O9PbSi4 in P-6c2; PBEsol; E_f -2.63 eV per atom
Pd2ZnZr in P6_3/mmc, in the unit cell of MgZrPd2; HSE06; elastic tensor component C33 201.1 GPa; elastic tensor component C44 20.72 GPa; νH 0.371; isotropic aggregate VP 4.327 km s⁻¹; transverse sound velocity vt of the polycrystalline aggregate 1.960 km s⁻¹; ΘD (elastic) 251.9 K
Pt7Cu in Fm-3m, -2% uniaxial strain along [111]; r²SCAN; lattice constant a 7.799 angstrom; crystal density 20.02 g/cm³; average nearest-neighbor distance ⟨dNN⟩ 2.732 angstrom; distance from platinum to the closest atom in its first coordination shell 2.732 angstrom; longest Pt–X distance (X = first-shell neighbor) 2.782 angstrom; avg. transverse strain εT 0.734 % [experiment: unstrained Pt7Cu (kitagohaite, Ca7Ge type, Fm-3m): a = 7.789 Å (powder XRD), density = 19.958 g/cm³ (calculated from X-ray cell)]
Pb3S4Zn in P4/mmm; optB88-vdW; hole effective mass (harmonic mean over directions) 0.157 m0
Hf4Ni3Zn in P4/mmm; vdW-DF-cx; N(E) within ~0.2 eV of EF 0.761 states/eV per atom
L12 CrPt3; rSCAN; magnetic moment per atom 0.75 μB per atom [experiment: saturation moment per atom = 0.545 μB (Cu3Au type, 0 K, ordered state)]
C3Cu2S3 in P-1, under an applied pressure of 9 GPa; r²SCAN; mean atomic volume 12.4 Å³/atom
ilmenite-type ZnSnO3 in R-3; HSE06; mean atomic volume 11.5 Å³/atom